Computed values

[B2GP-PLYP-D3(BJ)//ωB97X-D3(BJ)] gaseous COCl2, name: carbonyl chloride: vertical ionization potential = 11.94 eV, IE_ad = 11.51 eV
[r2SCAN-D4//ωB97X-D3(BJ)] gaseous BCl3(OMe2), name: trichloro(dimethyl ether)boron (remark: not checked against measurements): vertical ionization potential = 9.77 eV, IE_ad = 9.59 eV, adiabatic electron affinity (optimised anion fragmented but still loosely held together) = 1.95 eV
[ωB97M-V//ωB97X-D3(BJ)] gaseous BiO, name: bismuth monoxide (remark: not checked against measurements): vertical ionization potential = 8.26 eV, IE_ad = 8.24 eV, VEA = 1.17 eV, adiabatic electron affinity (AEA) = 1.28 eV, anion vertical detachment energy = 1.32 eV
[B2GP-PLYP-D3(BJ)//ωB97X-D3(BJ)] gaseous SiF2(OH), name: difluoro(hydroxo)silicon (remark: not checked against measurements): vertical ionization potential = 9.75 eV, IE_ad = 8.21 eV, VEA = 1.17 eV, adiabatic electron affinity (AEA) = 1.94 eV, anion vertical detachment energy = 2.87 eV
[PBE0-D3(BJ)//ωB97X-D3(BJ)] gaseous Sn(iPr)(NMe2), name: (dimethylamido)(isopropyl)tin (remark: not checked against measurements): vertical ionization potential = 7.46 eV, IE_ad = 7.07 eV, VEA = 0.35 eV, adiabatic electron affinity (AEA) = 0.60 eV, anion vertical detachment energy = 0.85 eV
[PBE0-D3(BJ)//ωB97X-D3(BJ)] gaseous GeH2F, name: fluorogermyl radical (remark: not checked against measurements): vertical ionization potential = 9.34 eV, IE_ad = 8.30 eV, VEA = 1.29 eV, adiabatic electron affinity (AEA) = 1.97 eV, anion vertical detachment energy = 2.48 eV
[r2SCAN-D4//ωB97X-D3(BJ)] gaseous SnH2Br2, name: dibromodihydridotin (remark: not checked against measurements; an electronic state is unsure): vertical ionization potential = 10.02 eV
[r2SCAN-D4//ωB97X-D3(BJ)] gaseous PhCHO, name: benzaldehyde (remark: this method's mean absolute error is over its lab check's limit): vertical ionization potential = 9.22 eV, adiabatic electron affinity (AEA) = 0.61 eV
[B2GP-PLYP-D3(BJ)//ωB97X-D3(BJ)] gaseous MoH3, name: molybdenum trihydride (remark: not checked against measurements): vertical ionization potential = 8.87 eV, AIE (cation rearranges) = 7.45 eV, VEA = 0.40 eV, adiabatic electron affinity (AEA) = 1.06 eV, anion vertical detachment energy = 1.81 eV
[ωB97M-V//ωB97X-D3(BJ)] gaseous AlH(SiH3), name: hydrido(silyl)aluminium (remark: not checked against measurements): vertical ionization potential = 7.30 eV, IE_ad = 6.48 eV, VEA = 1.04 eV, adiabatic electron affinity (AEA) = 1.57 eV, anion vertical detachment energy = 1.93 eV
[B2GP-PLYP-D3(BJ)//ωB97X-D3(BJ)] gaseous HfCl(NMe2), name: chloro(dimethylamido)hafnium (remark: not checked against measurements; the spin-orbit correction may lower a closed shell slightly too much): vertical ionization potential = 6.76 eV, IE_ad = 6.48 eV, VEA = 0.40 eV, adiabatic electron affinity (AEA) = 0.56 eV
[PBE0-D3(BJ)//ωB97X-D3(BJ)] gaseous Nb(NEt2)2, name: bis(diethylamido)niobium (remark: not checked against measurements): vertical ionization potential = 5.86 eV, AIE (cation rearranges) = 5.47 eV, VEA = 0.06 eV, adiabatic electron affinity (AEA) = 0.11 eV, anion vertical detachment energy = 0.11 eV
[PBE0-D3(BJ)//ωB97X-D3(BJ)] gaseous GaEt2, name: diethylgallium (remark: not checked against measurements): vertical ionization potential = 6.77 eV, IE_ad = 5.76 eV, VEA = 0.58 eV, adiabatic electron affinity (AEA) = 0.95 eV, anion vertical detachment energy = 1.20 eV
[CCSD(T)//ωB97X-D3(BJ)] gaseous NH2OH, name: hydroxylamine: vertical ionization potential = 10.68 eV, IE_ad = 9.19 eV
[PBE0-D3(BJ)//ωB97X-D3(BJ)] gaseous WI6, name: tungsten hexaiodide (remark: not checked against measurements; the neutral has a lower form): vertical ionization potential = 8.26 eV, AIE (cation rearranges) = 7.36 eV, adiabatic electron affinity (AEA) = 4.14 eV
[ωB97M-V//ωB97X-D3(BJ)] gaseous SnH3(OiPr), name: trihydrido(isopropoxo)tin (remark: not checked against measurements): vertical ionization potential = 9.51 eV, IE_ad = 8.87 eV, adiabatic electron affinity (AEA) = 0.01 eV, anion vertical detachment energy = 1.65 eV
[ωB97M-V//ωB97X-D3(BJ)] gaseous HfF(NMe2)3, name: tris(dimethylamido)fluorohafnium (remark: not checked against measurements): vertical ionization potential = 8.10 eV, IE_ad = 7.33 eV
[B2GP-PLYP-D3(BJ)//ωB97X-D3(BJ)] gaseous RuCl(NH2), name: amidochlororuthenium (remark: not checked against measurements): vertical ionization potential = 8.93 eV, IE_ad = 8.54 eV, VEA = 1.85 eV, adiabatic electron affinity (AEA) = 1.92 eV
[r2SCAN-D4//ωB97X-D3(BJ)] gaseous SnH2(AsH3), name: (arsine)dihydridotin (remark: not checked against measurements): vertical ionization potential = 7.96 eV, IE_ad = 7.47 eV, adiabatic electron affinity (AEA) = 0.93 eV, anion vertical detachment energy = 1.36 eV
[ωB97M-V//ωB97X-D3(BJ)] gaseous Mo(MeCp), name: (methylcyclopentadienyl)molybdenum: vertical ionization potential = 5.96 eV, IE_ad = 5.54 eV
[ωB97M-V//ωB97X-D3(BJ)] gaseous MoBr2(CO)4, name: dibromotetracarbonylmolybdenum (remark: not checked against measurements): vertical ionization potential = 8.19 eV, IE_ad = 7.99 eV, VEA = 2.37 eV, adiabatic electron affinity (AEA) = 3.01 eV, anion vertical detachment energy = 3.85 eV
[r2SCAN-D4//ωB97X-D3(BJ)] gaseous Zn(NHtBu), name: (tert-butylamido)zinc (remark: not checked against measurements): vertical ionization potential = 7.47 eV, VEA = 1.05 eV, adiabatic electron affinity (AEA) = 1.21 eV, anion vertical detachment energy = 1.50 eV
[r2SCAN-D4//ωB97X-D3(BJ)] gaseous AlCl(NEt2), name: chloro(diethylamido)aluminium (remark: not checked against measurements): vertical ionization potential = 7.83 eV, IE_ad = 6.51 eV, VEA = 0.94 eV, adiabatic electron affinity (AEA) = 1.56 eV, anion vertical detachment energy = 2.00 eV
[r2SCAN-D4//ωB97X-D3(BJ)] gaseous c-Si6H12, name: cyclohexasilane (remark: this method's mean absolute error is over its lab check's limit): vertical ionization potential = 9.12 eV, adiabatic electron affinity (AEA) = 0.39 eV
[B2GP-PLYP-D3(BJ)//ωB97X-D3(BJ)] gaseous WO3, name: tungsten trioxide (remark: not checked against measurements; spin-contaminated): vertical ionization potential = 11.77 eV
[PBE0-D3(BJ)//ωB97X-D3(BJ)] gaseous GeCl(NMe2), name: chloro(dimethylamido)germanium (remark: not checked against measurements): vertical ionization potential = 8.84 eV, IE_ad = 8.24 eV, VEA = 0.19 eV, adiabatic electron affinity (AEA) = 0.58 eV, anion vertical detachment energy = 1.40 eV
[B2GP-PLYP-D3(BJ)//ωB97X-D3(BJ)] gaseous FeH(CO)4, name: tetracarbonylhydridoiron (remark: not checked against measurements): vertical ionization potential = 9.16 eV, IE_ad = 9.00 eV
[ωB97M-V//ωB97X-D3(BJ)] gaseous Ta(NEtMe)2, name: bis(ethylmethylamido)tantalum (remark: not checked against measurements): vertical ionization potential = 5.82 eV
[r2SCAN-D4//ωB97X-D3(BJ)] gaseous BMe2(OSiH3), name: dimethyl(siloxy)borane (remark: not checked against measurements): vertical ionization potential = 9.81 eV, IE_ad = 9.12 eV
[PBE0-D3(BJ)//ωB97X-D3(BJ)] gaseous ZrO2, name: zirconium dioxide (remark: not checked against measurements): vertical ionization potential = 9.06 eV, VEA = 1.57 eV, adiabatic electron affinity (AEA) = 1.62 eV, anion vertical detachment energy = 1.69 eV
[r2SCAN-D4//ωB97X-D3(BJ)] gaseous TaOI, name: iodooxotantalum (remark: not checked against measurements; a ground state's spin is unsure): vertical ionization potential = 7.84 eV, IE_ad = 7.68 eV, adiabatic electron affinity (AEA) = 1.83 eV
[ωB97M-V//ωB97X-D3(BJ)] gaseous AlEtCl2, name: dichloro(ethyl)aluminium: vertical ionization potential = 10.54 eV, IE_ad = 9.53 eV